Calculated properties

At the ωB97M-V//r2SCAN+rVV10 with a CCSD(T) cluster correction level, the etch step (*O)2Si(OH)2 + H2O(g) + H2O(g) → (*O)Si(OH)3 + *OH + H2O(g) (H2O breaking the Si-O back bond, with a second H2O as the proton's relay; once the site has reacted with 1 H2O) on hydroxylated α-cristobalite SiO2(101) with 4.9 single silanols per nm² (lateral cell area of 1.63 nm²) (remark: r2SCAN+rVV10 missed its lab check on barriers; a higher saddle may lie on the way) shows an intrinsic activation energy (relative to the adsorbed reactant) of 1.41 eV, a ΔETS (relative to the separated reactants) of 0.15 eV and a reverse activation barrier relative to the adsorbed products of 0.83 eV.

At the HSE06-D3(BJ)//r2SCAN+rVV10 with a ωB97M-V cluster correction level, the reaction SiH4(g) → SiH3* + H* (dissociative adsorption) at the two atoms of one dimer (bare Si and bare Si) on otherwise Br-saturated Si(001)(2×1) (2.36 nm² slab cell) (remark: r2SCAN+rVV10 missed its lab check on barriers) shows an activation barrier from the adsorbed state of 0.36 eV, an energy of the transition state above the separated reactants of -0.28 eV, an activation energy of the reverse reaction of 2.15 eV and an Ea,overall (largest energy increase from any state to a later one) of 0.36 eV.

At the optB88-vdW//r2SCAN+rVV10 level, the reaction Ru(tmm)(CO)3 → Ru(tmm)(CO)2* + CO (Ru(tmm)(CO)3 = tricarbonyl(trimethylenemethane)ruthenium) on amorphous Si3N4 film surface with NH2 and NH site densities of 4.3 and 4.3 nm⁻², respectively (lateral cell area: 1.16 nm²) (remark: r2SCAN+rVV10 missed its lab check on barriers; its edge-sharing tetrahedra may be unusually reactive; one patch of a glass that a learned potential made; the slab has a lower form) shows an Ea from the adsorbed state of 1.49 eV and a saddle-point energy relative to the isolated reactants of 0.71 eV.